First-principles data

Compound, System, Method, Remark, ΔEB(O 1s) relative to the mean EB 3 to 5.5 Å from the metal in amorphous Al2O3 without the defect [eV], Initial-state O 1s binding-energy shift with respect to the mean peak position 3–5.5 Å from the metal in amorphous Al2O3 without the defect [eV], "Core-hole screening contribution to the O 1s binding energy shift, referenced to the average over sites 3–5.5 Å from the metal in defect-free a-Al2O3 [eV]"
amorphous Al2O3 between TaN(001) electrodes with 4.8 more O per nm², O atom (bonded to 3 Al at 1.80 to 1.82 Å; 5.2 Å from the defect's centre; 3.8 Å into the amorphous Al2O3 from the electrode's outer plane) at an O vacancy (2.0 Å into the amorphous Al2O3 from the electrode's outer plane) in a stack, PBEsol ΔSCF on r²SCAN geometries, "atoms' shifts narrowly missed their lab check; one small model of the interface; the stack has a lower, rebuilt form; includes a wider rearrangement of the stack; the shift's zero is unsure by a few tenths of an eV", 0.34, 0.36, -0.02